compound; symmetry; case; theory; result
orthorhombic NbPdB; #63; (010) slab, sites: 1; RPA, on RPBE's structures; E_ads(H) from the RPA -0.38 eV
NiIrSi; F-43m; (111) surface, sites: 1; RPA, on RPBE's structures; "E_ads(H) from the RPA -0.42 eV; CO adsorption energy (RPA) -1.41 eV; RPA adsorption energy of H relative to that of CO 0.99 eV"
tetragonal TiZnGa2; #123; (111) slab, sites: 1; RPA, on RPBE's structures; "E_ads(H) from the RPA -0.21 eV; E_ads(S) from the RPA -1.88 eV; adsorption energy difference (H minus S) in the random phase approximation 1.66 eV"
tetragonal ZrMoN; #129; (001) slab, sites: 1; RPA, on RPBE's structures; "E_ads(H) from the RPA 0.61 eV; OH adsorption energy (RPA) -0.62 eV; RPA adsorption energy of H relative to that of OH 1.23 eV"